DFT results

r2SCAN+rVV10 gives the etch step Cl2(g) → Cl (held as an anion, near the surface but with no covalent bond to it) + Cl (on the site's own Si and its neighbour Ge), with the surface's Si-Ge (the named bond) parted (the first reaction of Cl2 near the Si-Ge dimer bond of (*Ge)2(*GeCl)SiCl; Ge in place of three of the site's Si neighbours) on Cl-terminated Si(100)-(2×1), one Cl per dimer atom (cell area 1.18 nm²) a r‡(Cl-Cl), bond cleaved in the reaction of 2.11 angstrom and a ν_imag of the transition state (lower bound) of 77 1/cm.